compound	case	method	remark	molecular adsorption energy (negative if bound) [eV]
amorphous HfO2 with 6.7 OH per 100 Å² of surface	HfCl4 adsorbed on a full inhibitor layer of imidazole (bound by imidazole + OH* → C3H3N2* + H2O; 3.3 per nm²), 1.19 nm² cell	ωB97M-V//r²SCAN+rVV10	not checked against measurements; one patch of a glass that a learned potential made	-2.32